Calculated properties

Calculations on a CaAl₂Te₄(100) slab [No. 125] (film 8.0 angstroms in thickness) with HSE03 yield an ionization potential of 6.1 eV. With DFT-PBEsol, we obtain for a (100)-oriented film of ZrCoBC (film thickness ~10 Å, plane indexed on the ordered lattice, Mn replacing the outermost Co atoms) a work function of 4.3 eV. Calculations on a TiRh₅Zn₂(100) slab [No. 139] (film 3.9 angstroms in thickness) with DFT-r2SCAN yield a mean distance to the nearest neighbour of 2.495 Å, a distance between the film's outermost nuclei of 2.376 Å and a shortest distance between two atoms of 2.453 Å. Calculations on a neutral missing Cu atom (4-fold site) in NaCu₄S₄ [No. 164] (36-atom supercell, referenced to the pure elements) with DFT-r2SCAN yield a formation energy of 0.9 eV. Calculations on Mn₂GeI₆ [No. 162] with r²SCAN+rVV10 (remark: not the ground state) yield a largest spin moment on one atom of 4.630 μB. With WC, we obtain for a neutral Na-on-Tl antisite defect (next to 5 K, 1 Na and 6 Tl) in K₈Na₃Tl₁₃ [No. 166] (simulation box of 24 atoms) a density of states within about 0.4 eV of the Fermi level of 0.412 states/eV per atom. With HSE12, we obtain for a S atom occupying a Se lattice site in a sheet of HgTeSe₂ (on 1 of 24 sublattice sites) an electron affinity of 3.6 eV. With DFT-PBEsol, we obtain for Ca3NbVO8 [Cm] a formation energy of -2.9 eV/atom. With DFT-HSE06, we obtain for a CaCu₂Al₂(100) slab [No. 139] (film 6.2 angstroms in thickness) a work function of 3.7 eV. With DFT-PBEsol, we obtain for a neutral As-on-Rh antisite defect in ZrRhAs [No. 216] (24-atom supercell, referenced to the pure elements) a formation energy of 4.3 eV. Calculations on a P atom occupying a S lattice site (site 5 of 6) in Cd₂ZnS₃ [No. 8] (on 1 of 18 sublattice sites) with HSE06+SOC yield a calculated widest gap near the Fermi level of 1.583 eV, a net spin moment of the cell of 0.996 μB, a largest spin moment on one atom of 0.243 μB and a largest orbital moment on one atom, in size of 0.000 μB. Calculations on a neutral missing Pd atom in Y₃PtPd₂In₃ [No. 157] (simulation box of 27 atoms) with DFT-PBEsol yield a density of states within about 0.4 eV of the Fermi level of 0.663 states/eV per atom. With r²SCAN+rVV10, we obtain for La substituting for Ti in 1T-TiS2 [P-3m1] (1 in 9) a substitution energy of 0.7 eV. Calculations on the (11-20) surface of Sr2FeAuO6 [R-3] (11.2 Å film) with DFT-HSE06 (remark: not the ground state) yield a magnetic moment of 0.4 μB/atom. With PET-MAD-S 1.6 (machine-learned potential), we obtain for a neutral Te vacancy (site 1 of 3) in Ti5Te8 [C2/m] (26-atom cell, Te-rich) a formation energy of 2.8 eV. Calculations on a UCoP₂(100) slab [No. 129] (film 5.5 angstroms in thickness) with PBEsol+SOC yield a magnetic moment of 0.3 μB/atom. With DFT-r2SCAN, we obtain for the (010) surface of Ru3Ga2Al [Cmmm] (12.7 Å film) a density of states within about 0.2 eV of the Fermi level of 0.946 states/eV per atom. Calculations on ErRu₂Si₂ [No. 139] with DFT-PBEsol yield a density of states within about 0.2 eV of the Fermi level of 1.935 states/eV per atom, a spin polarisation near the Fermi level of -72.66 % and a largest spin moment on one atom of 2.612 μB. In experiments on it, the ordered moment is 6.6 μB (for Er). Calculations on a Si atom occupying a Ga lattice site in Ca₃Ir₂Ga [No. 167] (on 1 of 4 sublattice sites) with rev-vdW-DF2 yield a density of states within about 0.4 eV of the Fermi level of 0.515 states/eV per atom. With DFT-r2SCAN, we obtain for a perovskite CaCrO₃(001) slab (film 10.5 angstroms in thickness) (remark: not the ground state) a mean distance to the nearest neighbour of 1.929 Å, a distance between the film's outermost nuclei of 9.855 Å and a shortest distance between two atoms of 1.688 Å. Calculations on the (100) surface of La3Mn2N5 [Immm] (7.2 Å film) with DFT-r2SCAN (remark: not the ground state) yield a density of states within about 0.2 eV of the Fermi level of 0.385 states/eV per atom, a spin polarisation near the Fermi level of 23.61 % and a largest spin moment on one atom of 3.160 μB. With vdW-DF-C09, we obtain for the (110) surface of Zr2Ta2Rh [I4/mmm] (4.7 Å film) (remark: doubtful: it includes the strain energy of another functional's geometry) a surface energy of 2.4 J/m2. Calculations on a neutral missing Ge atom (site 2 of 3) in Ca₂Pt₃AuGe₄ [No. 115] (30-atom supercell, referenced to the pure elements) with r²SCAN+SOC (remark: doubtful: it includes the strain energy of another functional's geometry) yield a formation energy of 1.2 eV. With DFT-HSE06, we obtain for a neutral missing H atom in K₂AgCoH₆ [No. 164] (simulation box of 30 atoms) a calculated widest gap near the Fermi level of 2.150 eV, a calculated gap between filled and empty levels of 2.150 eV, a net spin moment of the cell of 1 μB and a largest spin moment on one atom of 0.692 μB. Calculations on BaSr₃O₈ [No. 69] with DFT-HSE06 yield a density of 4.575 g/cm³, a mean distance to the nearest neighbour of 1.849 Å, a lattice constant a of 8.542 Å, a lattice constant b of 8.974 Å, a lattice constant c of 10.00 Å and a mean distance from Sr to its 8 nearest neighbours of 2.586 Å. Calculations on Hf₂VTe₆ [No. 12] with rVV10 yield a formation energy of -0.6 eV/atom. Calculations on As substituting for Se (site 1 of 3) in La3AgSiSe7 [P63] (1 in 28) with DFT-r2SCAN yield a substitution energy of 2.4 eV. With DFT-r2SCAN, we obtain for B substituting for Si (site 3 of 4) in SiO2 [P21/c] (1 in 16) a lattice constant a of 8.762 Å, a lattice constant b of 7.815 Å, a lattice constant c of 8.761 Å, a mean distance from the doped site to its 4 nearest neighbours of 1.456 Å and a change in volume per atom of -2.656 %. Calculations on a (110)-oriented film of LuCd (thickness ~13 Å, Pd replacing the outermost Cd atoms) with HISS+SOC yield a density of states within about 0.2 eV of the Fermi level of 0.465 states/eV per atom. Calculations on Ta substituting for V in A15 V3Pt [Pm-3n] (1 in 24) with OFR2 yield a density of states within about 0.4 eV of the Fermi level of 1.200 states/eV per atom. Calculations on V₃C₂ [No. 127] with DFT-PBEsol yield a calculated band gap of 0.0 eV. With DFT-HSE06, we obtain for a Cl atom occupying a N lattice site (next to 3 Nb and 3 Ta) in TaNb₂CN₂ [No. 187] (on 1 of 16 sublattice sites) a substitution energy of 5.7 eV.